{"formula": "monoclinic ZrO2", "sg": "P21/c", "case": "interstitial Zr, charge +4, atom: O with 4 Zr at 1.98 to 2.28 Å, 2.0 Å from the defect", "xc": "PBEsol ΔSCF on r²SCAN geometries", "remark": "such values missed their lab check", "ΔE_B(O 1s) relative to the same site in the perfect lattice [eV]": 1.58, "O 1s core-level shift with respect to the site-averaged pristine bulk value [eV]": 1.36}
{"formula": "isolated Cu atom on unsupported graphene with a divacancy whose rim has 4 C sites occupied by N", "case": "where it lands, in a periodic sheet of 70 atoms", "xc": "r²SCAN+rVV10", "electron work function at the surface on the atom's side [eV]": 4.18}
{"formula": "hydrogen interstitial (H_i) in amorphous In-Ga oxide with In:Ga = 1:2", "case": "charge 0, with H bonded to Ga at 2.11 Å, and 2.28 Å from the nearest O", "xc": "DFT-r2SCAN", "remark": "a learned potential made the glass", "Q_B(H) [e]": -0.05}
{"formula": "bare C54-TiSi2(001)", "case": "reaction EtOH → C2H5O* + H* (by C-H scission, with further changes of bonds; EtOH = ethanol), 1.57 nm² cell, gas at 10 Pa", "xc": "transition-state theory on r²SCAN+rVV10", "remark": "this method missed its lab check on sticking probabilities; assumes that the H is carried off; other bonds change too; the slab has a lower form; with estimated vibrations", "common logarithm of the net per-site reaction rate in s⁻¹ at 150 °C, competition from other reactions ignored": -1.0, "common logarithm of the net per-site reaction rate in s⁻¹ at 250 °C, competition from other reactions ignored": 0.8, "common logarithm of the net per-site reaction rate in s⁻¹ at 350 °C, competition from other reactions ignored": 0.9, "common logarithm of the net per-site reaction rate in s⁻¹ at 450 °C, competition from other reactions ignored": 0.9}
{"formula": "Al(iPr)3 adsorbed on hydroxylated α-Al2O3(0001), with 15.3 bridging OH per nm²", "case": "coverage 0.73 per nm², intact", "xc": "r²SCAN+rVV10", "shortest Al_ads–O_surf bond distance [Å]": 1.96, "largest Al-C bond length change upon adsorption [Å]": 0.065, "largest change in d(C–C) from the free to the adsorbed molecule [Å]": 0.010}
{"formula": "AlEt3 adsorbed on bare θ-TaN(0001), ending in Ta", "case": "coverage 1.12 per nm², intact", "xc": "vdW-DF2", "remark": "the same calculation in r2SCAN+rVV10 missed its lab check; counts from the monomer, though the vapour can be largely dimers; the surface is metastable, as it has a lower form", "binding energy to the surface (negative if bound) [eV]": -1.46}
{"formula": "thermal ALD of MoSi2 on Si-terminated tetragonal MoSi2(112) from MoH2Cp2, then SiH4, then H2", "case": "doses: 10 Pa for 2 s then 100 Pa for 10 s then 100 Pa for 10 s, with 5 s purges", "xc": "a mean-field microkinetic model on optB88-vdW//rev-vdW-DF2 (worse than guessing on published processes)", "remark": "this model missed its lab check; growth from the precursor alone may be false; the model has no sink for the precursor's carbon, so any that stays limits growth; saturation is unsure, as dense layers rebuild the surface; no growth of MoSi2, with solid SiC favoured; that may be false, as this functional puts deposition too far uphill", "net Mo growth per cycle at 200 °C [atoms/nm²]": 0.00, "net Si growth per cycle at 200 °C [atoms/nm²]": 0.00, "net Mo growth per cycle at 400 °C [atoms/nm²]": 0.00, "net Si growth per cycle at 400 °C [atoms/nm²]": 0.00}
{"formula": "W native oxide, modeled as a-WO3 with 4.1 OH/nm²", "case": "reaction Ru(tmm)(CO)3 → Ru(tmm)(CO)2* + CO (Ru(tmm)(CO)3 = tricarbonyl(trimethylenemethane)ruthenium) at a full inhibitor layer of butylphosphonic acid (bound by BuPO3H2 + OH* → PC4H10O3* + H2O; 1.4 per nm²), 1.46 nm² cell", "xc": "r²SCAN+rVV10", "remark": "not checked against measurements; one patch of a glass that a learned potential made", "reaction energy from the separated reactants to the adsorbed products [eV]": 0.63, "overall energy change of reaction from isolated reactants to isolated products [eV]": 0.86}